Computed values

formula & symmetry & theory & remark & net spin moment [μB/atom] \\
\hline
tetragonal Ag$_{16}$Be$_{8}$HfSi$_{7}$Te$_{32}$ & #82 & HSEsol & - & 0.0 \\
rhombohedral yttrium indium telluride (YInTe$_{3}$) & #160 & r2SCAN+rVV10 & - & 0.0 \\
cubic Ti-Nb-Re compound TiNbRe$_{2}$ & #225 & r²SCAN & - & 0.0 \\
orthorhombic lithium neodymium titanium oxide (LiNdTi$_{2}$O$_{6}$) & #26 & HSE06 & 4f moments left out & 0.0 \\
ThNi2Si2 & P4/nmm & r²SCAN & - & 0.0 \\
tetragonal ordered Hf$_{0.5}$Zr$_{0.5}$C & #129 & r²SCAN & - & 0.0 \\
monoclinic hafnium indium nitride (Hf$_{4}$InN) & #10 & GGA-PBEsol & - & 0.0 \\
monoclinic lanthanum palladium antimonide (LaPd$_{3}$Sb$_{2}$) & #12 & r²SCAN & - & 0.0 \\
orthorhombic magnesium zinc sulfide (Mg$_{2}$ZnS$_{3}$) & #36 & HSE06 & - & 0.0 \\
Li3CoFe2O6 & C2/m & r²SCAN & - & 0.0 \\
hexagonal vanadium gallium carbide (V$_{12}$Ga$_{3}$C$_{8}$) & #193 & r²SCAN & - & 0.0 \\
cubic iron antimonide (Fe$_{13}$Sb$_{3}$) & #221 & r²SCAN & - & 2.2 \\
Hg4Te3S & P-4m2 & r²SCAN & - & 0.0 \\
La2Mn3ZnGe4 & P-4m2 & r²SCAN & - & 0.0 \\
tetragonal scandium titanium phosphide (ScTiP) & #129 & r2SCAN+rVV10 & the magnetic order is undecided & 0.1 \\
tetragonal lanthanum tantalum silicide (LaTaSi) & #129 & r²SCAN & - & 0.0 \\
hexagonal Nb-Al compound NbAl$_{2}$ & #194 & r²SCAN & - & 0.0 \\
cubic europium hydride (EuH) & #225 & r²SCAN & - & 3.9 \\
Sm2Ga2Se & R-3m & r²SCAN & 4f moments left out & 0.0 \\
Hf3Te2 & P-3m1 & optB86b-vdW & - & 0.0 \\
CsTl4Bi2 & P42/mnm & r2SCAN+rVV10 & - & 0.0 \\
orthorhombic Gd-Au-Zn compound GdAuZn$_{2}$ & #63 & GGA-PBEsol & - & 1.8 \\
CeNiC2 & Amm2 & r²SCAN & the magnetic order is undecided & 0.0 \\
monoclinic Sc$_{4}$SbTe$_{4}$ & #12 & r²SCAN & - & 0.0 \\
alpha-AlF3 & R-3c & r2SCAN+rVV10 & - & 0.0 \\
monoclinic vanadium iron silicide (VFe$_{3}$Si$_{2}$) & #12 & r²SCAN & - & 0.0 \\
C11b Hf$_{2}$Cu & - & r²SCAN & - & 0.0 \\
orthorhombic cesium copper magnesium sulfide (CsCuMgS$_{2}$) & #67 & HSE06 & - & 0.0 \\
monoclinic bismuth copper vanadium oxide (Bi$_{7}$Cu$_{16}$VO$_{32}$) & #5 & r2SCAN+U & the magnetic order is undecided & 0.1 \\
orthorhombic strontium copper oxide (Sr$_{4}$Cu$_{2}$O$_{7}$) & #65 & r²SCAN & - & 0.0 \\
orthorhombic calcium lanthanum telluride (CaLa$_{3}$Te$_{4}$) & #65 & LDA & - & 0.0 \\
monoclinic Ca$_{7}$Ag$_{16}$BSe$_{16}$ & #8 & r2SCANh & - & 0.0 \\